rock-salt HfC (Fm-3m) | PBE+SOC | volume: 12.5 Å³ per atom
LaRhSi₃ (#107) | r2SCAN meta-GGA | DOS near EF (about ±0.2 eV): 0.335 states/eV per atom | direction-averaged Drude plasma frequency: 4.232 eV | free-carrier plasma energy in the ab plane: 4.356 eV | ħω_p,c: 3.973 eV | directionally averaged resistivity–mean free path product: 17.15 10⁻¹⁶ Ω m² | resistivity–mean free path product in the basal plane: 16.58 10⁻¹⁶ Ω m²